Calculated properties

r2SCAN gives Ag8O27Ru8 [C222] an E_f of -0.73 eV atom⁻¹.
r2SCAN+rVV10 predicts that GaGeN3Zn [Cc] has a K0 of 192 GPa.